First-principles data

Calculations on BaB$_{2}$Se$_{6}$(001) (Cmce) deposited on Na$_{2}$Se(110) (Fm$\bar{3}$m) with r²SCAN+rVV10 with HSE06 band edges yield a valence offset (film less substrate) of 0.0230 eV and a conduction offset (film less substrate) of -0.334 eV.